DFT results

crystal	case	functional	remark	result
reaction H2* → 2 H* on Al/Ni-terminated NiAl(110) precovered with 8.5 O per nm²	0.94 nm² cell	r2SCAN+rVV10//rev-vdW-DF2	the same calculation in rev-vdW-DF2 missed its lab check on clean surfaces' barriers	forward barrier E_a,fwd, referenced to the adsorbed reactant 0.19 eV; reverse E_a relative to isolated adsorbed products 0.31 eV; transition-state energy referenced to the vapor-phase reactant 0.10 eV; transition-state destabilisation relative to the clean surface, both energies referenced to the gas (positive = less stable) 0.13 eV
reaction Ru(Me-amd)(CO)2* → Ru(CO)2* + Me-amd* on Ru/Si-terminated CsCl-type RuSi(110)	Me-amd: N,N'-dimethylacetamidinate	RPBE//rev-vdW-DF2	the saddle has no imaginary mode on a rigid slab; the surface itself rearranges	forward barrier E_a,fwd, referenced to the adsorbed reactant 0.37 eV
Rh(CH₃)(PF₃)₂* → Rh(PF₃)₂* + CH₃* on Rh(211)	-	rev-vdW-DF2	this method missed its lab check	forward barrier E_a,fwd, referenced to the adsorbed reactant 0.07 eV
SiH₃N(CH₃)₂* → N(CH₃)₂* + SiH₃* on Mo(321)	-	optB88-vdW//rev-vdW-DF2	the same calculation in rev-vdW-DF2 missed its lab check; it probably has a faster way to split	forward barrier E_a,fwd, referenced to the adsorbed reactant 0.22 eV; transition-state energy referenced to the vapor-phase reactant -2.57 eV
reaction CpH* → (Cp)* + H* on Si-terminated ZrSi2(021) (axes c < a < b)	-	rev-vdW-DF2	this method missed its lab check	forward barrier E_a,fwd, referenced to the adsorbed reactant 1.01 eV; transition-state energy referenced to the vapor-phase reactant -0.48 eV
reaction RuCp(CO)2* → Ru(CO)2* + (Cp)* on Ru(0001)	-	optB88-vdW//rev-vdW-DF2	the same calculation in rev-vdW-DF2 missed its lab check; a much lower path may exist; DFT didn't follow the whole path	forward barrier E_a,fwd, referenced to the adsorbed reactant 1.09 eV
elementary step Nb(N(CH₃)₂)_ad → Nb_ad + N(CH₃)₂_ad on silicon-terminated NbSi₂(101̄2)	-	r2SCAN+rVV10//rev-vdW-DF2	the same calculation in rev-vdW-DF2 missed its lab check	forward barrier E_a,fwd, referenced to the adsorbed reactant 1.16 eV
elementary step CH₃CH₂CH₂* + * → CH₃CHCH₂* + H* on Al₃Ta(110) with Al termination	-	rev-vdW-DF2	this method missed its lab check	forward barrier E_a,fwd, referenced to the adsorbed reactant 1.08 eV
surface dissociation step TiHCl* + * → TiCl* + H* on N/Ti-terminated TiN(100)	-	optB88-vdW//rev-vdW-DF2	the same calculation in rev-vdW-DF2 missed its lab check; the saddle has no imaginary mode on a rigid slab	forward barrier E_a,fwd, referenced to the adsorbed reactant 1.53 eV
dissociation of adsorbed SiH₃OC(CF₃)(CHC(CF₃)(O)) into adsorbed SiH₂OC(CF₃)(CHC(CF₃)(O)) and an adsorbed H atom on the (111) surface of Cu	-	RPBE//rev-vdW-DF2	it probably has a faster way to split; the reactant is unbound in this method, so this means little	forward barrier E_a,fwd, referenced to the adsorbed reactant 0.14 eV
reaction Ta(NH)* → Ta* + NH* on N-terminated ε-TaN(10-11)	-	rev-vdW-DF2	this method missed its lab check; the saddle has no imaginary mode on a rigid slab; the barrier may be far too high, as the path may not begin at the reactant's lowest pose	forward barrier E_a,fwd, referenced to the adsorbed reactant 1.07 eV
dissociation of adsorbed CH₃NH₂ into adsorbed CH₃ and NH₂ on Ni/Si-terminated NiSi(010) (lattice parameters b < a < c)	-	r2SCAN+rVV10//rev-vdW-DF2	the same calculation in rev-vdW-DF2 missed its lab check	forward barrier E_a,fwd, referenced to the adsorbed reactant 2.10 eV; transition-state energy referenced to the vapor-phase reactant 0.46 eV
Co(CO)₄* dissociation to Co(CO)₃* and CO* on Si-precovered, Si-terminated CoSi₂(111) (16.1 added atoms/nm²)	1.12 nm² cell	rev-vdW-DF2	this method missed its lab check on clean surfaces' barriers; the barrier may be too high, as the path starts above the reactants' lowest state	forward barrier E_a,fwd, referenced to the adsorbed reactant 0.71 eV; reverse E_a relative to isolated adsorbed products 0.04 eV; transition-state energy referenced to the vapor-phase reactant -0.92 eV
elementary step SiCl₃I* + * → SiCl₃* + I* on TaSi₂(101̄2) with Si termination	-	rev-vdW-DF2	this method missed its lab check	forward barrier E_a,fwd, referenced to the adsorbed reactant 0.23 eV; transition-state energy referenced to the vapor-phase reactant -0.26 eV
reaction HI* → H* + I* on Si-terminated TiSi(210) (axes b < c < a)	-	optB88-vdW//rev-vdW-DF2	the same calculation in rev-vdW-DF2 missed its lab check; the saddle is mainly another motion than the bond's breaking	forward barrier E_a,fwd, referenced to the adsorbed reactant 0.14 eV; transition-state energy referenced to the vapor-phase reactant -0.55 eV
TiI₄* dissociation to TiI₃* + I* over Cl-precovered (10.3 nm⁻²), Si-terminated C54-TiSi₂(111)	1.36 nm² cell	optB88-vdW//rev-vdW-DF2	the same calculation in rev-vdW-DF2 missed its lab check on clean surfaces' barriers; the surface itself rearranges; the layer rearranges into a lower form than its reference; it may split as it lands; the layer has a lower arrangement that the search missed; counts from the reactant's rearranged layer; the top may be too high, as its layer is in a higher form than the reactant's; may include a further rebuilding of the surface	forward barrier E_a,fwd, referenced to the adsorbed reactant 1.37 eV
the reaction CHOH* → COH* + H* on Al-terminated γ-TiAl(110)	-	optB88-vdW//rev-vdW-DF2	the same calculation in rev-vdW-DF2 missed its lab check	forward barrier E_a,fwd, referenced to the adsorbed reactant 0.32 eV
reaction CH₂CHCH* → C₂H₂* + CH₂* on Ni-terminated δ-Ni₂Si(100) (axes b < a < c)	-	rev-vdW-DF2	this method missed its lab check; the surface itself rearranges	forward barrier E_a,fwd, referenced to the adsorbed reactant 1.18 eV
SiCl₃CH₂CHCH₂* → CH₂CHCH₂* + SiCl₃* step on the Si-terminated PtSi(011) surface, indexed with b < a < c	-	rev-vdW-DF2	this method missed its lab check; a lower path, on which other bonds change too, may exist	forward barrier E_a,fwd, referenced to the adsorbed reactant 1.51 eV; transition-state energy referenced to the vapor-phase reactant -0.28 eV
dissociation of adsorbed CH₂CHCCH into CHCHCCH* and H* on Al-terminated θ-CuAl₂(001)	-	r2SCAN+rVV10//rev-vdW-DF2	the same calculation in rev-vdW-DF2 missed its lab check	forward barrier E_a,fwd, referenced to the adsorbed reactant 0.96 eV; transition-state energy referenced to the vapor-phase reactant -1.84 eV
CHC(ads) → C2(ads) + H(ads) on hexagonal MoSi₂(101̄1) (Si termination)	-	rev-vdW-DF2	this method missed its lab check; the barrier may be too low, as DFT didn't follow the whole path	forward barrier E_a,fwd, referenced to the adsorbed reactant 1.75 eV
elementary step AlHCl* + * → AlCl* + H* on Ni(111)	-	optB88-vdW//rev-vdW-DF2	the same calculation in rev-vdW-DF2 missed its lab check; the saddle is mainly another motion than the bond's breaking	forward barrier E_a,fwd, referenced to the adsorbed reactant 0.21 eV
reaction Co(CH3C(CH2)CH3)Cl* → CoCl* + CH3C(CH2)CH3* on Al/Co-terminated CoAl(110)	-	rev-vdW-DF2	this method missed its lab check; the saddle has no imaginary mode on a rigid slab; the program warned about an electronic state	forward barrier E_a,fwd, referenced to the adsorbed reactant 0.69 eV
elementary step CH₂NH* + * → CH₂N* + H* on Al₃Ti(110) with Al termination	-	RPBE//rev-vdW-DF2	-	forward barrier E_a,fwd, referenced to the adsorbed reactant 0.84 eV; transition-state energy referenced to the vapor-phase reactant 0.03 eV